| compound | space group | system | functional | surface energy [J/m²] |
|---|---|---|---|---|
| ZrTiO4 | Pmma | (100) surface, 9.7 Å film | r²SCAN+rVV10 | 1.10 |